1. Sn2Ti2S5Se3 in Cm, neutral tin-on-selenium antisite defect (Sn_Se) (next to 2 Sn and 1 Ti), 24-site supercell: PBEsol electronic density of states near the Fermi level (within about 0.4 eV) 0.247 states/eV per atom
2. FeMnZrHf in F-43m: r2SCAN electronic density of states near the Fermi level (within about 0.4 eV) 0.925 states/eV per atom, maximum atom-resolved spin moment 0.004 Bohr magnetons
3. Au5Cu3 in Cmmm, neutral Cu vacancy (next to 10 Au and 2 Cu), 32-atom cell: PBEsol electronic density of states near the Fermi level (within about 0.4 eV) 0.281 states/eV per atom
4. Ca8Bi5S in I-4, In substituting for Bi (site 1 of 2), 1 in 10: LAK electronic density of states near the Fermi level (within about 0.4 eV) 0.280 states/eV per atom
5. V2Pt9Ga in P4/mmm: PBEsol electronic density of states near the Fermi level (within about 0.4 eV) 0.864 states/eV per atom, spin polarisation in the vicinity of the Fermi level 48.54 %, maximum atom-resolved spin moment 1.057 Bohr magnetons
6. Mo2TiZr3N6 in P-1, neutral vacancy on the nitrogen sublattice (V_N) (next to 1 Mo, 2 Ti and 3 Zr), 36-site supercell: MS-B86bl electronic density of states near the Fermi level (within about 0.4 eV) 0.415 states/eV per atom
7. LaRhAsO in P4/nmm, neutral As vacancy, 32-atom cell: r²SCAN+rVV10+SOC electronic density of states near the Fermi level (within about 0.4 eV) 0.342 states/eV per atom
8. Ca2Cu2Sn in C2/c, (010) surface, 5.6 Å film: HSE06 electronic density of states near the Fermi level (within about 0.4 eV) 0.460 states/eV per atom
9. Al2CuNiRu2 in P4mm, neutral vacancy on the ruthenium sublattice (V_Ru) (next to 8 Al, 1 Ni and 5 Ru), 24-site supercell: BEEF-vdW electronic density of states near the Fermi level (within about 0.4 eV) 0.855 states/eV per atom
10. C15 Cr2Ta, lithium-on-chromium substitution (Li_Cr), 1 out of 16: HSE06 electronic density of states near the Fermi level (within about 0.4 eV) 0.451 states/eV per atom
11. rock-salt HfC in Fm-3m: WC electronic density of states near the Fermi level (within about 0.4 eV) 0.144 states/eV per atom
12. Ga3In3P4Sb2 in P1, neutral antimony self-interstitial (Sb_i), 36-site supercell: SG4 electronic density of states near the Fermi level (within about 0.4 eV) 0.152 states/eV per atom
13. Au4AgCu2Sn5 in P3m1, neutral Au vacancy (site 4 of 4), 36-atom cell: optPBE-vdW electronic density of states near the Fermi level (within about 0.4 eV) 0.396 states/eV per atom
14. Rb3As2 in C2/c, K substituting for Rb (10-fold site), 1 in 18: PBEsol electronic density of states near the Fermi level (within about 0.4 eV) 0.815 states/eV per atom
15. AlWNb2C2 in P63mc, neutral tungsten-on-aluminum antisite defect (W_Al), 48-site supercell: r2SCAN electronic density of states near the Fermi level (within about 0.4 eV) 0.384 states/eV per atom
16. calcite-type TiBO3 in R-3c, neutral nitrogen at an interstitial site (N_i), 40-site supercell: PBEsol electronic density of states near the Fermi level (within about 0.4 eV) 0.412 states/eV per atom, spin polarisation in the vicinity of the Fermi level 83.51 %, net μ_spin per cell 5 Bohr magnetons, maximum atom-resolved spin moment 0.688 Bohr magnetons
17. LuB12 in Fm-3m: rev-vdW-DF2 electronic density of states near the Fermi level (within about 0.4 eV) 0.075 states/eV per atom
18. Cu3Ni in R-3m: mBEEF electronic density of states near the Fermi level (within about 0.4 eV) 0.594 states/eV per atom
19. IrBiO4 in P-1, neutral Ir antisite on the Bi site, 36-atom cell: LDA electronic density of states near the Fermi level (within about 0.4 eV) 0.522 states/eV per atom
20. Sn8CdMgTe10 in P4/m: SOGGA (remark: doubtful) electronic density of states near the Fermi level (within about 0.4 eV) 0.155 states/eV per atom
21. ZnCu8La3 in P3m1, neutral lanthanum-on-copper antisite defect (La_Cu) (next to 6 Cu and 6 La), 36-site supercell: r²SCAN+SOC electronic density of states near the Fermi level (within about 0.4 eV) 0.531 states/eV per atom
22. GaIr3Y2Si4 in C222, tin-on-silicon substitution (Sn_Si) (site 3 of 3), 1 out of 12: PBEsol electronic density of states near the Fermi level (within about 0.4 eV) 0.461 states/eV per atom
23. Zn2Sn2PBi2Sb in P1: LDA electronic density of states near the Fermi level (within about 0.4 eV) 0.100 states/eV per atom
24. Ga5MnZr in P4/mmm, aluminum-on-gallium substitution (Al_Ga) (12-fold site), 1 out of 20: PBEsol electronic density of states near the Fermi level (within about 0.4 eV) 0.530 states/eV per atom, spin polarisation in the vicinity of the Fermi level -30.92 %